Computed values

a-In-Ga-O (cation ratio In:Ga = 1:1), Ga atom (bonded to 5 O at 1.83 to 1.98 Å), defect-free, melt-quenched sample 6
functional: LAK on r2SCAN geometries
remark: such values missed their lab check; a learned potential made the glass
⁷¹Ga QCC (C_Q): 28.1 MHz

a-Ga-Zn-O (cation ratio Ga:Zn = 1:1), Ga atom (bonded to 4 O; 3.14 Å from the defect) at interstitial H (charge -1; as H on metal; nearest metals Zn at 1.7 Å, Zn at 1.8 Å, Ga at 3.0 Å, Ga at 3.1 Å and Ga at 3.1 Å)
functional: HSE06 on r2SCAN geometries
remark: such values missed their lab check; a learned potential made the glass; usually not the lowest form at this charge; the sign means little, as η is near 1
⁷¹Ga QCC (C_Q): -19.7 MHz

a-Ga-Zn-O (cation ratio Ga:Zn = 1:2), Ga atom (bonded to 4 O; 2.56 Å from the defect) at interstitial H (charge -1; as a hydroxyl; nearest metals Zn at 2.4 Å, Ga at 2.6 Å, Zn at 2.6 Å, Ga at 2.6 Å and Zn at 3.0 Å)
functional: LAK on r2SCAN geometries
remark: such values missed their lab check; a learned potential made the glass; metals trap two of the electrons, and in HSE06 such forms are almost never as stable as charge +1
⁷¹Ga QCC (C_Q): 17.2 MHz

a-In-Ga-O (cation ratio In:Ga = 1:2), Ga atom (bonded to 4 O; 3.69 Å from the defect) at an O vacancy (charge +2; the missing O was bonded to 1 In and 2 Ga; nearest metals Ga at 2.1 Å, Ga at 2.2 Å, In at 2.9 Å, In at 3.3 Å and Ga at 3.4 Å)
functional: HSE06 on r2SCAN geometries
remark: such values missed their lab check; a learned potential made the glass
⁷¹Ga QCC (C_Q): 16.7 MHz

a-Ga-Zn-O (cation ratio Ga:Zn = 5:1), Ga atom (bonded to 4 O and 1 H; to 4 O without the defect; 1.79 Å from the defect) at an O vacancy holding one H (charge -1; as H on metal; the missing O was bonded to 3 Ga; nearest metals Ga at 1.8 Å, Ga at 1.8 Å, Ga at 2.5 Å, Ga at 3.4 Å and Ga at 3.7 Å)
functional: LAK on r2SCAN geometries
remark: such values missed their lab check; a learned potential made the glass; metals trap two of the electrons
⁷¹Ga QCC (C_Q): 18.2 MHz

amorphous In-Ga-Zn-O (In:Ga:Zn = 1:3:2), Ga atom (bonded to 4 O; 3.22 Å from the defect) at interstitial H (charge +1; as a hydroxyl; nearest metals Zn at 2.3 Å, In at 2.6 Å, Ga at 2.8 Å, Zn at 2.9 Å and Ga at 2.9 Å)
functional: HSE06 on r2SCAN geometries
remark: such values missed their lab check; a learned potential made the glass; includes a lasting rearrangement of the glass
⁷¹Ga QCC (C_Q): 22.0 MHz

amorphous In-Ga-Zn-O (In:Ga:Zn = 1:4:1), Ga atom (bonded to 6 O at 1.90 to 2.21 Å), defect-free, melt-quenched sample 8
functional: r2SCAN with semicore states
remark: such values missed their lab check; a learned potential made the glass
⁷¹Ga QCC (C_Q): 27.6 MHz

amorphous InGaZnO4 (cooled at 3 K/ps), Ga atom (bonded to 4 O; 3.87 Å from the defect) at an O vacancy (charge +2; the missing O was bonded to 1 In, 1 Ga and 1 Zn; nearest metals In at 2.1 Å, Ga at 2.4 Å, Zn at 2.7 Å, Ga at 3.6 Å and Ga at 3.7 Å)
functional: r2SCAN
remark: such values missed their lab check; a learned potential made the glass; includes a lasting rearrangement of the glass; the sign means little, as η is near 1
⁷¹Ga QCC (C_Q): -13.6 MHz
asymmetry parameter η of the electric field gradient tensor: 0.92

amorphous In-Ga-Zn-O (In:Ga:Zn = 1:2:1), Ga atom (bonded to 4 O; 3.97 Å from the defect) at an O vacancy holding one H (charge -1; as H on metal; the missing O was bonded to 1 In and 2 Ga; nearest metals Ga at 1.9 Å, In at 2.0 Å, Ga at 2.5 Å, Zn at 2.7 Å and In at 3.1 Å)
functional: HSE06 on r2SCAN geometries
remark: such values missed their lab check; a learned potential made the glass; metals trap two of the electrons, and in HSE06 such forms are almost never as stable as charge +1; includes a lasting rearrangement of the glass; the sign means little, as η is near 1
⁷¹Ga QCC (C_Q): -18.6 MHz

a-In-Ga-O (cation ratio In:Ga = 1:5), Ga atom (bonded to 4 O; to 5 O without the defect; 2.59 Å from the defect) at an O vacancy (charge 0; the missing O was bonded to 3 Ga; nearest metals Ga at 1.9 Å, Ga at 2.2 Å, Ga at 2.4 Å, Ga at 2.6 Å and Ga at 3.9 Å)
functional: r2SCAN
remark: such values missed their lab check; a learned potential made the glass; the sign means little, as η is near 1
⁷¹Ga QCC (C_Q): 23.1 MHz
asymmetry parameter η of the electric field gradient tensor: 0.94

a-Ga-Zn-O (cation ratio Ga:Zn = 2:1), Ga atom (bonded to 4 O; 3.62 Å from the defect) at an O vacancy holding two H (charge +2; as one H on metal and a hydroxyl; the missing O was bonded to 2 Ga and 2 Zn; nearest metals Ga at 1.7 Å, Ga at 2.3 Å, Zn at 2.4 Å, Zn at 2.5 Å and Ga at 3.5 Å)
functional: LAK on r2SCAN geometries
remark: such values missed their lab check; a learned potential made the glass
⁷¹Ga QCC (C_Q): -14.1 MHz

amorphous In-Ga-Zn-O (In:Ga:Zn = 1:3:6), Ga atom (bonded to 4 O; 3.67 Å from the defect) at an O vacancy with one H 2.9 Å away (charge -1; as H on metal; the missing O was bonded to 1 Ga and 3 Zn; the metals nearest to the vacant site are Zn at 1.7 Å, Ga at 1.7 Å, Zn at 1.7 Å, Zn at 2.6 Å and Zn at 2.9 Å)
functional: LAK on r2SCAN geometries
remark: such values missed their lab check; a learned potential made the glass; metals trap two of the electrons, and in HSE06 such forms are almost never as stable as charge +1
⁷¹Ga QCC (C_Q): 23.6 MHz

a-In-Ga-O (cation ratio In:Ga = 2:1), Ga atom (bonded to 4 O at 1.77 to 1.89 Å), defect-free, melt-quenched sample 4
functional: r2SCAN with semicore states
remark: such values missed their lab check; a learned potential made the glass
⁷¹Ga QCC (C_Q): 25.9 MHz

am-Ga2O3, Ga atom (bonded to 4 O; 3.10 Å from the defect) at an O vacancy holding one H (charge +1; as H on metal; the missing O was bonded to 3 Ga; nearest metals Ga at 1.8 Å, Ga at 2.2 Å, Ga at 2.3 Å, Ga at 3.1 Å and Ga at 3.6 Å)
functional: LAK on r2SCAN geometries
remark: such values missed their lab check; a learned potential made the glass
⁷¹Ga QCC (C_Q): -12.2 MHz